{"compound": "Li3(BF4)F2", "space_group": "C2", "method": "HSE06", "formation energy [eV/atom]": -3.03}